chlorinated rutile TiO2(110), with 2.6 terminal Cl and 2.6 bridging Cl per nm², O atom (bonded to H and C, and to Ti of the surface; donating an H bond to Cl) of intact adsorbed EtOH, surface coverage 0.87 nm⁻² | r²SCAN on r²SCAN+rVV10 geometries | initial-state Bader charge of O (no core hole): -1.22 e | net Bader charge of the core-ionized oxygen atom, core-hole charge included: -0.76 e | increase in the adsorbate's Bader electron population with the core hole (an overestimate of the charge transfer): 0.23
beta-gallium oxide, Au dopant on a Ga site, charge -2, on the Ga site with 6 O at 1.94 to 2.07 Å, atom: O with 2 Ga at 1.79 Å, 2.0 Å from the defect | r2SCAN | ground-state partial charge on oxygen from Bader analysis: -1.26 e | defect-induced change in the Bader charge on oxygen: 0.04 e
clean m-HfO2(-111), surface O atom (bonded to 2 Hf, and to Br of the adsorbate; 0.1 Å above the adsorbate-free surface's top heavy atom) beside reacted Br2 (split into Br (on Hf) and Br (on O)), surface coverage 0.76 nm⁻² | r²SCAN on r²SCAN+rVV10 geometries (remark: other products may be lower) | initial-state Bader charge of O (no core hole): -1.01 e
hexagonal La2O3 with a bare (0001) surface, surface O atom (bonded to 3 La, and to Si of the adsorbate; 0.5 Å above the adsorbate-free surface's top heavy atom) beside reacted SiHMe3 (split into C3H9Si (on O) and H (on La)), surface coverage 0.83 nm⁻² | r²SCAN on r²SCAN+rVV10 geometries (remark: other products may be lower) | initial-state Bader charge of O (no core hole): -1.56 e
bare NiSi(010), in the setting Pnma, whose b is the shortest axis, O atom (bonded to C and Ti, and to Si of the surface; one of 3 alike) of intact adsorbed Ti(OMe)4, coverage 0.89 per nm² | r²SCAN on r²SCAN+rVV10 geometries (remark: the thin slab distorts; the surface is metastable, as it has a lower form; partly dissociated, with a bond stretched by over 18%) | initial-state Bader charge of O (no core hole): -1.40 e | net Bader charge of the core-ionized oxygen atom, core-hole charge included: -0.86 e | increase in the adsorbate's Bader electron population with the core hole (an overestimate of the charge transfer): 0.52 | highest minus lowest initial-state O 1s core-level shift (CLS) among like atoms: 0.33 eV
clean α-Al2O3(1-102), O atom (bonded to H and C, and to Al of the surface; donating an H bond to O) of intact adsorbed EtOH, surface coverage 0.82 nm⁻² | r²SCAN on r²SCAN+rVV10 geometries | initial-state Bader charge of O (no core hole): -1.34 e | net Bader charge of the core-ionized oxygen atom, core-hole charge included: -0.80 e | increase in the adsorbate's Bader electron population with the core hole (an overestimate of the charge transfer): 0.18
MgO [Fm-3m], Al on Mg's site next to B on Mg's site, charge +2 | r2SCAN | q_Bader(O) averaged over 2 atoms 3.6 Å from the defect center: -1.68 e | q_Bader(Mg) averaged over 2 atoms 3.6 Å from the defect center: 1.66 e | q_Bader(Mg) for one atom 4.2 Å from the defect center: 1.66 e | q_Bader(O) for one atom 4.4 Å from the defect center: -1.66 e
cubic yttrium oxide [Ia-3], pair made of a H interstitial defect and a Zr dopant on an Y site, charge 0, on the Y site with 6 O at 2.28 Å, atom: O with 1 Zr at 2.15 Å and 3 Y at 2.30 to 2.39 Å, 2.1 Å from the defect | r2SCAN | ground-state partial charge on oxygen from Bader analysis: -1.44 e | defect-induced change in the Bader charge on oxygen: 0.03 e
bare (111)-oriented copper surface, O atom (bonded to C; O-C 1.16 Å; one of 3 alike) of intact adsorbed Ni(CO)4, surface coverage 1.14 nm⁻² | r²SCAN on r²SCAN+rVV10 geometries | initial-state Bader charge of O (no core hole): -1.13 e | net Bader charge of the core-ionized oxygen atom, core-hole charge included: -0.76 e | increase in the adsorbate's Bader electron population with the core hole (an overestimate of the charge transfer): 0.98
HfSiO4 (hafnium silicate) [I41/amd], pair made of a P dopant on a Si site and a F dopant on an O site, defect charge of 0 | r2SCAN | q_Bader(O) for one atom 1.5 Å from the defect center: -1.46 e | q_Bader(O) averaged over 2 atoms 1.8 Å from the defect center: -1.45 e | q_Bader(Hf) for one atom 2.7 Å from the defect center: 2.77 e | q_Bader(O) averaged over 2 atoms 3.1 Å from the defect center: -1.48 e | q_Bader(O) averaged over 2 atoms 3.5 Å from the defect center: -1.48 e | q_Bader(Hf) for one atom 3.5 Å from the defect center: 2.75 e
(0001)-oriented wurtzite-phase ZnO, surface-hydroxylated to 5.6 bridging OH groups/nm², surface O atom (bonded to Zn, and to C of the adsorbate; accepting an H bond from O; 0.6 Å above the adsorbate-free surface's top heavy atom) beside intact adsorbed acetylacetone (enol), surface coverage 0.92 nm⁻² | r²SCAN on r²SCAN+rVV10 geometries (remark: the slab has an unscreened polarization field; at best metastable, as a reacted form is lower; a bond of the surface opens) | initial-state Bader charge of O (no core hole): -1.26 e | net Bader charge of the core-ionized oxygen atom, core-hole charge included: -0.74 e
one additional O atom incorporated in an amorphous Ni55W45 matrix, one supercell, lowest-energy site, W at 2.02, 2.07, 2.09, 2.12 and 2.20 Å | r2SCAN (remark: a learned potential made the glass) | O net atomic charge (Bader partitioning): -1.28 e | approx. partial volume V_O: 6.5 Å^3 | largest shift in a host atom's position (one tungsten atom): 0.49 Å
α-cristobalite SiO2(101) slab with single (Q3) silanols at a coverage of 4.9 nm⁻², surface O atom (bonded to H and Si, and to Ru of the adsorbate; level with the adsorbate-free surface's top heavy atom) beside the adsorbed product of the step O-Ru(EtCp)* + O3 → O-Ru(EtCpO3)* (earlier: Ru(EtCp)(dmpd) binds at O-H and loses dmpd as Hdmpd; dmpd = 2,4-dimethylpentadienyl), surface coverage 0.61 nm⁻² | r²SCAN on r²SCAN+rVV10 geometries (remark: the product may have lower forms) | initial-state Bader charge of O (no core hole): -1.43 e | net Bader charge of the core-ionized oxygen atom, core-hole charge included: -0.93 e
rutile germanium dioxide [P42/mnm], pair made of a Ga dopant on a Ge site and an As dopant on a Ge site, defect charge of 0 | r2SCAN | q_Bader(O) averaged over 2 atoms 1.2 Å from the defect center: -1.24 e | q_Bader(O) averaged over 4 atoms 2.4 Å from the defect center: -1.27 e | q_Bader(O) averaged over 2 atoms 3.1 Å from the defect center: -1.23 e | q_Bader(O) averaged over 2 atoms 3.2 Å from the defect center: -1.30 e | q_Bader(O) averaged over 2 atoms 3.6 Å from the defect center: -1.29 e | q_Bader(Ge) averaged over 2 atoms 4.3 Å from the defect center: 2.58 e
m-zirconia, pair made of a F interstitial defect and a Hf dopant on a Zr site, defect charge of -1 | r2SCAN | q_Bader(O) for one atom 3.2 Å from the defect center: -1.36 e | q_Bader(O) for one atom 3.3 Å from the defect center: -1.28 e | net Bader charge of one oxygen atom located 3.5 Å from the center of the defect, for the lower-valued of 2 kinds of site there: -1.36 e | Bader charge on a single O atom at 3.5 Å from the defect centre, the higher of 2 distinct values there: -1.27 e | q_Bader(O) for one atom 3.9 Å from the defect center: -1.36 e | q_Bader(Zr) for one atom 4.0 Å from the defect center: 2.67 e
VSi2 (vanadium disilicide) [P6222], O interstitial defect, most favorable position, O surrounded by 2 Si and 2 V atoms | r2SCAN | partial charge on oxygen from Bader analysis: -1.68 e | oxygen atomic volume V from Bader partitioning: 9.2 Å^3
β-Si3N4(0001) slab terminated by 6.0 NH2 and 6.0 NH per square nanometer of surface, O atom (in a molecule with no bond to the surface; bonded to H and C; accepting an H bond from N, donating an H bond to N) of intact adsorbed EtCOOH, surface coverage 0.67 nm⁻² | r²SCAN on r²SCAN+rVV10 geometries | initial-state Bader charge of O (no core hole): -1.25 e | net Bader charge of the core-ionized oxygen atom, core-hole charge included: -0.73 e | increase in the adsorbate's Bader electron population with the core hole (an overestimate of the charge transfer): 0.15
bare GaAs(110), O atom (bonded to 2 O) of intact adsorbed O3, coverage 0.74 per nm² | r²SCAN on r²SCAN+rVV10 geometries (remark: at best metastable, as a reacted form is lower; a bond of the surface opens; less sure, as electrons probably drifted into a level that the hole pulls down) | net Bader charge of the core-ionized oxygen atom, core-hole charge included: -0.07 e | increase in the adsorbate's Bader electron population with the core hole (an overestimate of the charge transfer): 0.76
V2N (divanadium nitride) [P-31m], interstitial O (O_i) diffusion, top of the 3D migration barrier, 6-fold V-coordinated O, host N off-lattice | r2SCAN | partial charge on oxygen from Bader analysis: -1.38 e | oxygen atomic volume V from Bader partitioning: 8.5 Å^3
cubic indium oxide, pair made of a N dopant on an O site and a Ga dopant on an In site, charge state +1, at the In site coordinated by 6 O at 2.13–2.23 Å | r2SCAN | q_Bader(O) for one atom 1.8 Å from the defect center: -0.93 e | q_Bader(O) for one atom 2.4 Å from the defect center: -1.29 e | q_Bader(O) averaged over 2 atoms 2.5 Å from the defect center: -1.29 e | q_Bader(O) for one atom 2.7 Å from the defect center: -1.28 e | q_Bader(In) for one atom 3.0 Å from the defect center: 1.88 e | q_Bader(In) averaged over 2 atoms 3.1 Å from the defect center: 1.89 e
clean Ge(100)-p(2×2) with buckled dimers, O atom (bonded to C and Si; one of 3 alike) of intact adsorbed Si(OEt)4, surface coverage 0.78 nm⁻² | r²SCAN on r²SCAN+rVV10 geometries | initial-state Bader charge of O (no core hole): -1.39 e | net Bader charge of the core-ionized oxygen atom, core-hole charge included: -0.78 e | increase in the adsorbate's Bader electron population with the core hole (an overestimate of the charge transfer): 0.12 | highest minus lowest initial-state O 1s core-level shift (CLS) among like atoms: 0.10 eV
non-crystalline Si2N2O with 1.7 NH2, 3.4 OH and 3.4 NH terminations per nm², O atom (bonded to C, and to Si of the surface; accepting an H bond from O) of intact adsorbed butanal, surface coverage 0.85 nm⁻² | r²SCAN on r²SCAN+rVV10 geometries (remark: one small patch, and a learned potential made the glass; the surface is metastable, as it has a lower form) | initial-state Bader charge of O (no core hole): -1.36 e | net Bader charge of the core-ionized oxygen atom, core-hole charge included: -0.79 e | increase in the adsorbate's Bader electron population with the core hole (an overestimate of the charge transfer): 0.27
HfZrO4 [Pc], F on O's site next to La on Hf's site, polar orthorhombic phase, Hf and Zr in alternate (001) planes, charge 0, on the O site with 2 Hf at 2.04 to 2.13 Å and 1 Zr at 2.17 Å | r2SCAN | q_Bader(O) for one atom 3.9 Å from the defect center: -1.32 e | q_Bader(O) averaged over 2 atoms 4.9 Å from the defect center: -1.33 e
one additional O atom incorporated in an amorphous Ti35Si22N43 matrix, in one cell, at the most stable site, with nearby atoms Si 1.63, Ti 2.02, Ti 2.14 Å away | r2SCAN (remark: a most stable site has a host atom moved to another place, and a lower one may have been missed; a learned potential made the glass) | O net atomic charge (Bader partitioning): -1.51 e | approx. partial volume V_O: 7.0 Å^3 | change in supercell magnetic moment upon O insertion: -0.25 μB | largest shift in a host atom's position (one nitrogen atom): 3.84 Å
antiferrodistortive strontium titanate, Ag dopant on a Ti site, charge -3, atom: O with 1 Ti at 1.78 Å, 1 Ag at 2.22 Å and 4 Sr at 2.49 to 3.09 Å, 2.2 Å from the defect | r2SCAN | ground-state partial charge on oxygen from Bader analysis: -1.23 e | defect-induced change in the Bader charge on oxygen: 0.08 e